First-principles data

Al2O3 on arsenic-terminated (001) In0.5Ga0.5As, As atom (bonded to 1 Ga at 2.48 Å, 1 As at 2.48 Å and 1 In at 2.63 Å; 1.4 Å from the defect's centre; 1.0 Å into the In0.5Ga0.5As from the interface) at an As dangling bond (backed by one As, one Ga and one In) with added F (charge -2; at the interface) in a stack
functional: HSE
remark: one small model of the interface; the alloy is an ordered stand-in; the passivant doesn't stay bonded at the defect; the defect has rebonded away from its first site
ground-state intrinsic atomic orbital (IAO) charge on the arsenic atom: -0.04 e